HSE06 hybrid DFT gives Ag_{Ti} in tetragonal perovskite lead titanium oxide (remark: this charge state isn't settled) a nearest-neighbour Ag–O distance, charge state -2 of 2.13 Å, an off-centre displacement of the Ag atom at charge -2 of 0.03 Å, a nearest-neighbour Ag–O distance, charge state -3 of 2.16 Å and an off-centre displacement of the Ag atom at charge -3 of 0.34 Å.
PBE0-D3(BJ)//ωB97X-D3(BJ) predicts that the gas-phase abstraction Ir(cod)Cp + H → Ir(cyclo[CH2CH2CHCHCH2CHCHCH])Cp + H2 (cod: 1,5-cyclooctadiene) (remark: the same calculation in ωB97M-V missed its lab check on activation energies) has a ΔH‡ (298 K, doublet path, vs. separated reactants) of 0.9 kJ mol⁻¹.
LAK on r²SCAN geometries gives ZnO in the P63mc structure containing 5.9×10²⁰ bismuth impurities per cubic centimeter on 1.39% of the zinc lattice positions (periodically repeated neutral dopants, lattice constants fixed at the undoped r2SCAN values, no SOC) (remark: the same calculation in HSE06 missed its lab check) a calculated E_g(charged) − E_g(neutral) for the undoped host with as many extra electrons in jellium of -0.004 eV, a blue shift of the absorption edge of the undoped host at the same electron concentration in jellium of 0.920 eV, an electron optical effective mass (undoped host, same electron concentration, jellium background) of 0.398 m_0 and an unscreened plasma energy ħω_p of the undoped host at the same electron density in jellium of 1.43 eV.
HSE06 on r²SCAN geometries predicts that a Zn atom (bonded to 4 O; to 5 O without the defect; 3.60 Å from the defect) at interstitial H (charge -1; as a hydroxyl; nearest metals Ga at 2.3 Å, Ga at 2.4 Å, In at 2.7 Å, In at 2.8 Å and In at 3.0 Å) in amorphous multicomponent oxide with In, Ga and Zn cations in a mole ratio of 2:3:1 (remark: such values missed their lab check; a learned potential made the glass; metals trap two of the electrons, and in HSE06 such forms are almost never as stable as charge +1; includes a lasting rearrangement of the glass) has a ⁶⁷Zn quadrupolar coupling constant C_Q of 18.8 MHz.
HSE06 on r²SCAN geometries predicts that a Zn atom (bonded to 4 O and 1 H; to 4 O without the defect; 1.83 Å from the defect) at interstitial H (charge -1; as H on metal; nearest metals Zn at 1.5 Å, Zn at 1.8 Å, Zn at 2.1 Å, Zn at 2.7 Å and Zn at 3.1 Å) in indium zinc oxide (amorphous, 1 In per 3 Zn) (remark: such values missed their lab check; a learned potential made the glass; usually not the lowest form at this charge) has a ⁶⁷Zn quadrupolar coupling constant C_Q of -18.9 MHz.
GGA-PBEsol predicts that a lone W adatom on biaxially stretched single-layer WSe2 (1.5% tensile strain) (remark: the same calculation in r2SCAN+rVV10 missed its lab check on metal adatoms; a closer site of lower spin may have been missed; the adatom is metastable, as it's lower once it enters or rearranges the surface) has an E_ads (vs. isolated atom, negative = bound) of -1.626 eV.
DD-PBE0 on r²SCAN geometries predicts that an extra La atom in amorphous SiOₓ with x = 1.75 (charge +3, Fermi level at mid-gap, mean over cells' lowest sites) (remark: not checked against measurements; the glass is a bond-switching model) has a solution energy (atomic La reference) of -2.33 eV.
r²SCAN+rVV10 predicts that monoclinic (P21/c) HfO2 with La on 12.5% of the cation sites and compensating vacancies on 3.12% of the O sites, with the dopants clustered on neighbouring sites (stress-free, Hf28La4O62 cell) (remark: not checked against measurements; the polar phase is strongly distorted) has an E − E_Pca2_1 of -5.2 meV per formula unit.
r²SCAN+rVV10//rev-vdW-DF2 predicts that the reaction Al(CH3CH(CH2)CH3)2(EtCp)* → Al(CH3CH(CH2)CH3)2* + (EtCp)* on Al/Ru-terminated RuAl(110) (remark: the same calculation in rev-vdW-DF2 missed its lab check; an adsorbate's ring lies on the surface, and has nearly left its metal; the slab's lower magnetic state isn't used) has an activation barrier relative to the adsorbed reactant of 0.35 eV.
r²SCAN+rVV10 predicts that a cluster of 4 Ag atoms on bare CoSi2(111) ending in Si-Co-Si (lowest-energy 2D structure, lying flat) has a shortest Ag-Ag distance in the cluster of 2.85 Å, a minimum distance to surface Co atoms of 2.51 Å, a Bader net charge on the supported cluster (positive = electron-deficient) of 0.11 e, a sum of the Hirshfeld spin moments of the cluster atoms of 0.0 μB and an E_adh, frozen free-cluster reference (positive = bound) of 9.10 eV.
r2SCAN meta-GGA predicts that gallium diffusion by exchange with a vacancy in cubic HfN (hafnium mononitride) [Fm-3m] (occupying the N lattice site, associated with a missing N atom) has a Q_Bader(Ga), lowest-energy state of -1.74 e, a Ga magnetic moment in the lowest-energy configuration of 0 μB, a ΔV_rel (ground state) of 13.7 Å^3 and a nearest gallium-hafnium separation in the lowest-energy state of 2.42 Å.
harmonic transition-state theory on rev-vdW-DF2 predicts that the reaction RuOF4* → RuOF3* + F* on Ru(0001) precovered with 7.9 NH per nm² (1.02 nm² cell) (remark: this method missed its lab check on clean surfaces' barriers; the layer rearranges into a higher form than its reference, and a lower one may exist; the barrier may be too high, as the path starts above the reactants' lowest state; may be too fast, as any rise to the separated fragments isn't counted) has a log10 of the forward rate constant in s⁻¹ at 200 °C of 4.8, a log10 of the forward rate constant in s⁻¹ at 300 °C of 6.3 and a log10 of the forward rate constant in s⁻¹ at 400 °C of 7.4.
PBEsol on r²SCAN geometries predicts that one Ta atom dissolved in the fluorosilicate dielectric (SiOF) with 7% F (lowest-energy site per supercell, averaged over supercells) (remark: not checked against measurements; the glass is a bond-switching model) has a charge-state transition level (3+/1+) referenced to the VBM of 1.22 eV and a charge-state transition level (1+/0) referenced to the VBM of 3.15 eV.
HSE06 ΔSCF on r²SCAN+rVV10 geometries gives an N atom (bonded to 2 C and Zr, and to Al of the surface) of intact adsorbed Zr(NEtMe)4 on amorphous Al2O3 with 7.2 OH per nm² (coverage 0.45 per nm²) (remark: not checked against measurements; one small patch, and a learned potential made the glass; the surface is metastable, as it has a lower form; at best metastable, as a reacted form is lower; a bond of the surface opens) a N 1s binding energy shift relative to N bonded to 2 C and Zr in gas-phase TEMAZ of 0.78 eV.
r²SCAN+rVV10 predicts that a shorted MFM stack of IrAl(110)/o-Hf0.5Zr0.5O2(001) (Pca21)/IrAl(110) (8 cation planes thick, ordered alloy, CsCl-type IrAl strained to fit the film, abrupt single-domain model, polarization counted from cubic fluorite, polarized from bottom to top, with one O moved from the film's outermost layer into the electrode at the top interface, one per 79 Å², neutral cell) (remark: not checked against measurements; an electrode reconstructed; the defect may be spread over several sites) has a relaxed vacancy–Zr nearest-neighbor distance of 1.79 Å, a relaxed vacancy–O nearest-neighbor distance of 1.82 Å, a relaxed vacancy–Ir nearest-neighbor distance of 2.10 Å, a relaxed vacancy–Hf nearest-neighbor distance of 1.85 Å, a relaxed vacancy–Al nearest-neighbor distance of 2.78 Å and a relaxed O–Ir nearest-neighbor distance of the moved O of 2.13 Å.
LAK on r²SCAN geometries predicts that an O atom (bonded to 2 In and 1 Zn; 3.59 Å from the defect) at an O vacancy holding one H (charge +1; as H on metal; the missing O was bonded to 1 In and 2 Zn; nearest metals Zn at 1.8 Å, In at 2.1 Å, Zn at 2.4 Å, Zn at 3.4 Å and Zn at 3.5 Å) in indium zinc oxide (amorphous, 1 In per 1 Zn) (remark: such values missed their lab check; a learned potential made the glass; the structure isn't a minimum in HSE06) has a ¹⁷O QCC (C_Q) of 3.29 MHz.
r2SCAN meta-GGA gives the N_{O}–Al_{In} pair in bixbyite indium sesquioxide (charge 0, C1 symmetry, local vibrational mode: the highest of 3) (remark: may lie within the host's longitudinal optical band) a proportion of the vibrational mode's kinetic energy localised on the nitrogen of the defect of 0.54, a normalized kinetic energy distribution (KED) weight in the mode for a neighboring O atom 2.01 Å away from the defect's Al of 0.19, a normalized kinetic energy distribution (KED) weight in the mode for a neighboring O atom 1.97 Å away from the defect's Al of 0.07, a normalized kinetic energy distribution (KED) weight in the mode for a neighboring O atom 1.95 Å away from the defect's Al of 0.02, a proportion of the vibrational mode's kinetic energy localised on the aluminum of the defect of 0.02 and a displacement angle θ relative to ⟨110⟩ (defect N) of 22 deg.
r²SCAN+rVV10 predicts that the band of the rock of CH3 bonded to Si (mixed with the wag of SiH2 bonded to C and Ge; 2 modes per cell) at the reacting site after the step SiH3CH3(g) → SiH2CH3* + H* (at two bonded surface atoms (bare Ge and bare Ge)) on otherwise H-saturated Si(110) surface (slab model with a cell area of 1.3 nm²) (remark: not checked against measurements; the product may have lower forms) has a surface-normal component of the infrared intensity per cell of 110 km/mol.
harmonic transition-state theory on rev-vdW-DF2 gives the elementary step CH3CH2OH* ⟶ CH2CH2OH* + H* on an Ir(111) surface precovered with hexafluoroacetylacetonate at 1.9 nm⁻² (1.61 nm² cell, hfac: hexafluoroacetylacetonate) (remark: this method missed its lab check on clean surfaces' barriers) a log10 of the forward rate constant in s⁻¹ at 200 °C of 6.3, a log10 of the forward rate constant in s⁻¹ at 300 °C of 7.4, a log10 of the forward rate constant in s⁻¹ at 400 °C of 8.2 and a lg(k_rev/s⁻¹) at 300 °C, site-normalised, unit coverages of 8.0.
DFT-LDA gives antipolar orthorhombic (Pbca) ZrO2 co-doped with 3.12 cat.% Mg and 3.12 cat.% Mo (zero pressure, one Zr30MgMoO64 SQS) (remark: not checked against measurements) a shortest pseudocubic lattice parameter of 4.977 Å, an intermediate-length cell edge in the pseudocubic setting of 5.024 Å and a largest of the three pseudocubic cell lengths of 5.199 Å.
DFT-LDA predicts that polar orthorhombic HfO2 (space group 29) with cation-site K at 6.25% and compensating O vacancies on 4.69% of the O sublattice (at zero stress, single quasirandom Hf30K2O61 supercell without domain walls, tensor axes: 1 long axis, 3 along P (P = 0 in fluorite)) (remark: not checked against measurements; the polar phase is strongly distorted) has a C11 of 347 GPa, a C22 of 363 GPa, a C33 of 366 GPa, a C23 of 130 GPa, a C13 of 121 GPa and a C12 of 139 GPa.
r2SCAN meta-GGA predicts that an In atom (bonded to 4 O and 1 H; to 6 O without the defect; 1.86 Å from the defect) at an O vacancy holding one H (charge -1; as H on metal; the missing O was bonded to 3 In and 1 Zn; nearest metals Zn at 1.7 Å, In at 1.9 Å, In at 2.0 Å, In at 2.4 Å and Ga at 3.7 Å) in amorphous multicomponent oxide with In, Ga and Zn cations in a mole ratio of 2:1:1 (remark: such values missed their lab check, which had only other elements; a learned potential made the glass; it may ionize in a larger cell; metals trap two of the electrons, and in HSE06 such forms are almost never as stable as charge +1) has a ¹¹⁵In NQCC (C_Q) of 165 MHz and a η (EFG) of 0.36.
GGA-PBEsol predicts that the band of the bend of OH bonded to Si (mixed with the motion of the slab's own bonds; one mode per cell) at the reacting site after the step O-SiMe3* + SiH2Cl2 → O-SiH2Cl* + SiMe3Cl (earlier: SiMe3(NMe2) binds at O-H and loses NMe2 as HNMe2) on α-cristobalite SiO2(101) with 4.9 single silanols per nm² (1.6 nm² cell) (remark: not checked against measurements; the product may have lower forms; less sure, as it couples to atoms that were held) has a surface-normal component of the infrared intensity per cell of 37 km/mol.
LAK on r²SCAN geometries gives an H atom (of a hydroxyl; nearest O at 0.979 and 2.06 Å; its O has Zn at 1.94 Å (which has 4 O), Zn at 2.03 Å (4 O), In at 2.49 Å (4 O)) at interstitial H (charge -1; as a hydroxyl; nearest metals Zn at 2.3 Å, Zn at 2.4 Å, In at 3.0 Å, Ga at 3.0 Å and In at 3.0 Å) in amorphous phase of InGaZnO4 (270 K/ps quench) (remark: such values missed their lab check, which had only other elements; a learned potential made the glass; metals trap two of the electrons, and in HSE06 such forms are almost never as stable as charge +1) a ²H quadrupole coupling C_Q (eQV_zz/h) of 0.256 MHz and a η (EFG) of 0.02.
r²SCAN+rVV10 predicts that planar-constrained layered-hexagonal Al0.75Sc0.25N:As (As on 2.08% of anion sites) (zero pressure, one Al36Sc12N47As SQS) has an effective coordination number (ECN) of Al of 4.4, an average first-shell bond length of Al of 1.962 Å, an effective coordination number (ECN) of Sc of 4.7, an average first-shell bond length of Sc of 2.113 Å, an effective coordination number (ECN) of N of 4.4 and an average first-shell bond length of N of 1.992 Å.
r2SCAN meta-GGA predicts that self-trapped holes (a peroxide at charge +2) in amorphous In-Ga-Zn oxide (In:Ga:Zn = 2:1:2) (charge +2, as a peroxide ion, with O bonded to In at 2.17 Å, Ga at 2.23 Å, In at 2.37 Å, and O bonded to Zn at 1.97 Å, Zn at 2.08 Å) (remark: a learned potential made the glass; the holes would rather be in the valence band) has an O–O bond distance of 1.482 Å, a wavenumber of the highest harmonic normal mode of the defect in a frozen host of 864 cm^-1 and a mean Bader atomic charge Q_B of the specified O atoms of -0.71 e.
r2SCAN meta-GGA gives an O atom (bonded to 3 In and 1 Ga; 3.19 Å from the defect) at an O vacancy holding two H (charge 0; as two H on metals; the missing O was bonded to 2 In and 1 Ga; nearest metals In at 1.8 Å, In at 2.1 Å, Ga at 2.9 Å, In at 3.2 Å and In at 3.5 Å) in amorphous In-Ga-Zn oxide (In:Ga:Zn = 10:1:1) (remark: not checked against measurements; a learned potential made the glass; with the core hole its sign may differ) an initial-state O 1s core-level shift (CLS) from the mean O binding energy in the defect-free film of -0.11 eV and an initial-state ΔBE(O 1s) vs. the same atom without the defect of -0.24 eV.
RPBE//rev-vdW-DF2 gives the breakup of surface-bound CH3OH into adsorbed CH3 and OH fragments on the (321) face of molybdenum already carrying 2.7 CH2CHCH2 per square nanometer (periodic surface cell of 1.11 square nanometres) (remark: a structure isn't fully relaxed; the reactant is unbound in this method, so this means little) an activation barrier relative to the adsorbed reactant of 0.78 eV.
r2SCAN meta-GGA predicts that Mn substituting for Si at the coincidence interface of tetragonal MoSi2(110) with O-terminated α-quartz SiO2(0001) (one solute atom per 1.59 nm², matched at 9:7 surface cells, rotated by 19°, SiO2 strained by 4.4% and 4%) (remark: not checked against measurements; an idealized interface, with no sites tried inside the SiO2; the partner has distorted) has an impurity segregation energy at the most favourable site with respect to a substitutional lattice site in bulk MoSi2 (negative = exothermic) of -1.21 eV.
r²SCAN+rVV10 predicts that a surface N atom (bonded to 2 Si, and to Ti of the adsorbate; 0.2 Å below the adsorbate-free surface's top heavy atom) beside intact adsorbed Ti(OiPr)4 on bare β-Si3N4(0001) (coverage 0.67 per nm²) (remark: the surface is metastable, as it has a lower form) has a min. N-Si bond distance of 1.70 Å, a longest N-Si bond distance of 1.75 Å and a nitrogen–titanium bond distance to the adsorbate of 1.99 Å.
HSE06 hybrid DFT predicts that H_{F} in β-yttrium trifluoride (at the 8d position surrounded by 3 Y and 8 F atoms at 2.55 Å on average) (remark: the carriers may be the host's own; a charge may not be stable; the host's gap may be too narrow) has a charge-state transition level (0/2-) referenced to the VBM of 9.47 eV, a charge-state transition level (0/2-) under the CBM of 0.75 eV, a charge-state transition level (2-/3-) referenced to the VBM of 9.55 eV and a charge-state transition level (2-/3-) under the CBM of 0.68 eV.
r²SCAN with semicore states predicts that an O atom (bonded to 2 In, 1 Ga and 1 Zn at 1.87 to 2.36 Å) in amorphous In-Ga-Zn oxide (In:Ga:Zn = 2:1:3) (defect-free, quenched sample 4) (remark: such values missed their lab check; a learned potential made the glass) has a ¹⁷O QCC (C_Q) of 3.05 MHz.